Computed values

PET-OMAD-S (machine-learned potential) predicts that Zn5STe4 (Imm2, no. 44) has a lowest optical phonon at the zone centre (negative if imaginary) of 43.16 cm⁻¹.
SevenNet-0 (machine-learned potential) predicts that Cu3AsSe4 (P-43m, no. 215) (0.5 GPa) has a lowest optical phonon at the zone centre (negative if imaginary) of 38.64 cm⁻¹.
SevenNet-l3i5 (machine-learned potential) gives SnRe3Ge2 (P6/mmm, no. 191) a lowest optical phonon at the zone centre (negative if imaginary) of -78.65 cm⁻¹.
r²SCAN+rVV10 gives Ge3S2Se4 (P3m1, no. 156) a lowest optical phonon at the zone centre (negative if imaginary) of 20.56 cm⁻¹.
DFT-r2SCAN predicts that GaAg2BSSe3 (P1, no. 1) has a lowest optical phonon at the zone centre (negative if imaginary) of 31.28 cm⁻¹, a mean electronic relative permittivity of 7.631 and a long-wavelength refractive index (mean over directions) of 2.763.
GFN1-xTB (tight binding) gives Si2CGe (Fmm2, no. 42) (uniaxial strain ∥ [001]: -2.4%, transverse dimensions constant) a lowest optical phonon at the zone centre (negative if imaginary) of 131.1 cm⁻¹.
DFT-PBEsol predicts that Zn2Hg2CdSe5 (R3m, no. 160) has a lowest optical phonon at the zone centre (negative if imaginary) of 19.47 cm⁻¹.
DFT-r2SCAN gives NaYIn2Br6 (R3) a lowest optical phonon at the zone centre (negative if imaginary) of 29.08 cm⁻¹, a mean electronic relative permittivity of 3.708, a long-wavelength refractive index (mean over directions) of 1.926 and a birefringence (extraordinary less ordinary index) of -0.034.
DFT-r2SCAN predicts that AgZn3 (Cmmm, no. 65) has a lowest optical phonon at the zone centre (negative if imaginary) of 70.49 cm⁻¹.
PET-MAD-S 1.6+D3(BJ) (machine-learned potential) gives Be2Cd2Se3S (Cm) a lowest optical phonon at the zone centre (negative if imaginary) of 40.40 cm⁻¹.
PET-OMAD-S (machine-learned potential) predicts that Ga2In5N7 (R3m, no. 160) has a lowest optical phonon at the zone centre (negative if imaginary) of 40.00 cm⁻¹, a mean lattice thermal conductivity at 300 K of 43.74 W/(m K), a lattice thermal conductivity across the c axis at 300 K of 48.70 W/(m K), a lattice thermal conductivity along the c axis at 300 K of 33.83 W/(m K) and a mean lattice thermal conductivity at 300 K with a single isotope of each element of 44.54 W/(m K).
HSE06+D3 gives TiSeHI (R3m, no. 160) a lowest optical phonon at the zone centre (negative if imaginary) of 111.0 cm⁻¹.
DFT-r2SCAN predicts that AlNiPtCo2Si (I2_12_12_1, no. 24) (-1.5% biaxial strain parallel to (100)) has a lowest optical phonon at the zone centre (negative if imaginary) of 93.58 cm⁻¹.
MACE-MPA-0 (machine-learned potential) predicts that Tl2Li2STe3 (C2, no. 5) has a lowest optical phonon at the zone centre (negative if imaginary) of 34.55 cm⁻¹.
DFT-r2SCAN gives B3 AlAs (-1.5% biaxial strain parallel to (001)) a lowest optical phonon at the zone centre (negative if imaginary) of 364.3 cm⁻¹, a mean lattice thermal conductivity at 300 K of 103.0 W/(m K), a lattice thermal conductivity across the c axis at 300 K of 101.2 W/(m K), a lattice thermal conductivity along the c axis at 300 K of 106.5 W/(m K) and a mean lattice thermal conductivity at 300 K with a single isotope of each element of 103.0 W/(m K). When unstrained AlAs (F-43m) is measured, the thermal conductivity is 0.9 W/(cm K) (300 K, lattice part) and the thermal conductivity is 84 W/(m K) (bulk, approximate value).
DFT-r2SCAN gives Nb2C (P-3m1, no. 164) (under uniaxial strain of -1.2% in the [0001] direction) a lowest optical phonon at the zone centre (negative if imaginary) of 156.6 cm⁻¹.